We ran WC on GaIn2P3 (space group I-4m2) (-1% isotropic strain within the (110) plane) and found that its mean electron effective mass is 0.07 electron masses.
We ran PBEsol on ordered SrHf0.5Ti0.5O3 (space group P4/mmm) and found that its mean electron effective mass is 0.61 electron masses.